Compound & Space group & Case & Functional & Remark & Principal value of A(⁶⁹Ga) closest to zero [MHz] & ⁶⁹Ga principal hyperfine coupling constant (second largest in magnitude) [MHz] & ⁶⁹Ga A-tensor eigenvalue of largest magnitude [MHz] \\
\hline
wurtzite GaN & - & Cd–Cd defect pair (Cd_Ga–Cd_Ga), charge +1, spin 3/2, about C1 symmetry, nucleus: Ga with 4 N at 1.94 to 1.95 Å, 3.85 Å from the atom with the most spin, mean of 2 alike & HSE06 hybrid DFT & the isotropic part lacks core polarization & -28.5 & -31.2 & -32.1 \\
ZB GaAs & - & Ga–Ga defect pair (Ga_As–Ga_As), charge -1, spin 1/2, about C1 symmetry, nucleus: Ga with 3 As at 2.45 to 2.53 Å and 1 Ga at 2.54 Å, 2.54 Å from the atom with the most spin & HSE06 hybrid DFT & sensitive to the k-mesh; rough, as it's sensitive to the k-mesh; the isotropic part lacks core polarization & 93.1 & 96.3 & 133 \\
beta-Ga2O3 & C2/m & K on Ga's site, charge -1, spin 1/2, on the Ga site with 6 O at a mean 2.00 Å, about C1 symmetry, nucleus: Ga with 4 O at 1.81 to 1.91 Å, 1.91 Å from the atom with the most spin & HSE06 hybrid DFT & this charge is never the stable one; the isotropic part lacks core polarization & -67.1 & -70.4 & -73.2 \\